Computed values

1. amorphous InGaZnO4 quenched at 270 K/ps, Ga atom (bonded to 4 O; 2.83 Å from the defect) at interstitial H (charge -1; as a hydroxyl; nearest metals Ga at 2.3 Å, Ga at 2.8 Å, In at 3.3 Å, In at 3.3 Å and In at 3.6 Å): r²SCAN (remark: not checked against measurements; a learned potential made the glass; metals trap two of the electrons, and in HSE06 such forms are almost never as stable as charge +1; without the cell's charged background, about 0.2 eV higher per unit of positive charge; with the core hole its sign may differ) initial-state Ga 1s binding energy relative to the average for gallium in the defect-free film 0.62 eV, initial-state ΔBE(Ga 1s) vs. the same atom without the defect 0.02 eV